Calculated properties

1. hexagonal MoS8W3 (space group P-6m2): rVV10 hole eff. mass (directional harmonic avg.) 0.726 m0, modulus of rigidity (Hill average) 38.17 GPa, Young's modulus E in the Hill approximation 94.30 GPa, C11 221.5 GPa, C12 53.64 GPa
2. Na3LiBr4 (space group P-43m): PBE (remark: doubtful) hole eff. mass (directional harmonic avg.) 1.807 m0
3. trigonal Mg6S5Se (space group P3m1), (10-10)-plane biaxial strain: +2%: PBEsol hole eff. mass (directional harmonic avg.) 0.655 m0, strain energy per atom 4.456 meV per atom, mean biaxial stress (tension positive) 1.560 GPa
4. cubic Cs2I6InK (space group Fm-3m), (001)-plane biaxial strain: +1.2%: PBE (remark: doubtful) hole eff. mass (directional harmonic avg.) 1.247 m0